Simulation summary

Within hybrid DFT (HSE06), an extra W atom at an in-layer interstitial site of free-standing ML 2H-WSe2 at 2% compressive biaxial strain (remark: the same atoms are lower as another defect; such values missed their lab check) is found to have a transition level above valence band (0/-1) of 2.18 eV, a transition level below conduction band (0/-1) of -0.03 eV, a transition level relative to the vacuum level (0/-1) of -3.22 eV, a transition level above valence band (-1/-2) of 2.61 eV, a transition level below conduction band (-1/-2) of -0.46 eV and a transition level relative to the vacuum level (-1/-2) of -2.79 eV.

Within DD-RSH-CAM, an Y-on-Si substitution in alpha-Si3N4 (P31c) (6c Wyckoff site, 4 N neighbors, mean distance 1.74 Å) (remark: the carriers may be the host's own; a charge may not be stable; this method missed its lab check) is found to have a transition level above valence band (+3/+2) of 0.55 eV, a transition level below conduction band (+3/+2) of 6.70 eV, a transition level above valence band (+2/+1) of 0.86 eV, a transition level below conduction band (+2/+1) of 6.39 eV, a transition level above valence band (+1/0) of 1.11 eV and a transition level below conduction band (+1/0) of 6.14 eV.